First-principles data

amorphous InGaZnO4 (cooled at 3 K/ps), O atom (bonded to 1 In and 2 Ga; 2.94 Å from the defect) at an O vacancy holding one H (charge +1; as H on metal; the missing O was bonded to 3 In; nearest metals In at 2.1 Å, In at 2.1 Å, In at 2.2 Å, Zn at 2.9 Å and Ga at 3.4 Å) by LAK on r2SCAN geometries (remark: such values missed their lab check; a learned potential made the glass) => ¹⁷O quadrupolar coupling constant C_Q 5.66 MHz